FeMnNi4Pt2 (C2/m, no. 12), +2.25% uniaxial strain along [001], other dimensions held; PBE; density of states within about 0.2 eV of the Fermi level 0.711 states/eV per atom; spin polarisation near the Fermi level -43.29 %; largest spin moment on one atom 3.455 μB; energy relative to the unstrained cell 5.836 meV/atom; uniaxial stress, positive in tension 6.997 GPa
O4SiSn (P2_1, no. 4), at 5 GPa; rigid-ion Morse (force field) (remark: doubtful: it relaxed to a cell whose proportions differ from the given one's by over 8%); volume 11.2 Å³ per atom